Simulation summary

According to RPBE, Mo at the Σ5 (210)[001] symmetric tilt grain boundary in fcc Cu (1.17 solute atoms per nm²) (remark: the same calculation in r2SCAN missed its lab check) has a segregation energy from its most stable site in bulk Cu (negative if bound) (most stable site) of -0.20 eV. At the RPBE level, B diffusion along the coincidence interface of Cu(111) with Ta-terminated WC-type TaN(0001) (4:3 surface unit cells, twist angle 30°, in-plane strain in TaN of -0.6% and -0.6%) (remark: the same calculation in r2SCAN missed its lab check; an idealized interface) shows a segregation energy from its most stable site in bulk Cu (negative if bound) of -1.43 eV.